* non-crystalline In-Zn oxide of metal composition In:Zn = 1:1, In atom (bonded to 5 O; 2.67 Å from the defect) at interstitial H (charge -1; as H on metal; nearest metals In at 1.8 Å, In at 2.7 Å, Zn at 2.9 Å, In at 2.9 Å and Zn at 3.5 Å): r²SCAN (remark: not checked against measurements; a learned potential made the glass; the structure isn't a minimum in HSE06; usually not the lowest form at this charge; without the cell's charged background, about 0.2 eV higher per unit of positive charge; with the core hole its sign may differ) In 1s binding energy shift without final-state effects, relative to the In average in the defect-free film 0.53 eV, ΔEB(In 1s, initial state) with respect to the same site in the defect-free cell 0.05 eV
* In-Ga-Zn oxide (amorphous, 3:2:1 metal atomic ratio), In atom (bonded to 5 O; 3.42 Å from the defect) at interstitial H (charge +1; as a hydroxyl; nearest metals Ga at 2.4 Å, Zn at 2.7 Å, In at 2.7 Å, Ga at 2.8 Å and In at 3.2 Å): r²SCAN (remark: not checked against measurements; a learned potential made the glass; without the cell's charged background, about 0.2 eV higher per unit of positive charge; with the core hole its sign may differ) In 1s binding energy shift without final-state effects, relative to the In average in the defect-free film 0.17 eV, ΔEB(In 1s, initial state) with respect to the same site in the defect-free cell -0.01 eV